DFT results

Ag2InGa in P4/mmm
functional: r2SCAN meta-GGA
remark: doubtful
mean Fermi speed: 11.64 10⁵ m/s

CaTlSCl in R3m
functional: r2SCAN+rVV10+SOC
harmonic average of the effective mass of holes over crystal directions: 0.707 m0

hexagonal Pt-Ti-Ga compound PtTiGa in P6_3/mmc
functional: rev-vdW-DF2
DOS near EF (about ±0.2 eV): 1.048 states/eV per atom

monoclinic Ga2SSe2 in Cm
functional: TM
remark: doubtful: the cell isn't fully relaxed
average electron effective mass: 0.18 m0

monoclinic Sn2HfSiO8 in C2/m
functional: r2SCAN meta-GGA
calculated smallest direct gap: 3.179 eV

cubic cesium potassium molybdenum iodide (Cs2KMoI6) in Fm-3m
functional: PBEsol+SOC
max. atomic spin moment ms: 2.384 Bohr magnetons
largest orbital moment magnitude on any atom: 0.037 Bohr magnetons

tetragonal Rh-Cu-Al compound RhCu2Al in I4/mmm
functional: DFT (PBEsol)
C13: 151.2 GPa
C33: 224.3 GPa
C44: 72.23 GPa
free-carrier plasma energy averaged over all directions: 6.186 eV
bare in-plane plasma frequency ωp,ab: 6.077 eV
ωp ∥ c: 6.398 eV

RbHS in R3m, at 3 GPa
functional: DD-r2SCANH
calculated smallest direct gap: 6.156 eV

TiTaWMo in Pmmm
functional: HSEsol
DOS near EF (about ±0.2 eV): 1.007 states/eV per atom
mean Fermi speed: 5.651 10⁵ m/s

trigonal Ga2AlN2As in P3m1
functional: r2SCAN meta-GGA
minimum optical phonon frequency ω_min at the Γ point (imaginary modes negative): 46.47 cm-1

Rb2AuCuSe2 in C2/m
functional: r2SCAN meta-GGA
lattice constant a: 15.28 Å
unit-cell edge length b: 5.126 Å
cell parameter along the c axis: 5.261 Å
density ρ: 4.750 g/cm^3
average nearest-neighbor distance: 2.706 Å
conventional-cell β: 91.11 deg

cubic Lu-Hg compound LuHg in Pm-3m, at the lattice parameters of LiHg
functional: r2SCAN meta-GGA
DOS near EF (about ±0.2 eV): 0.725 states/eV per atom
mean Fermi speed: 5.078 10⁵ m/s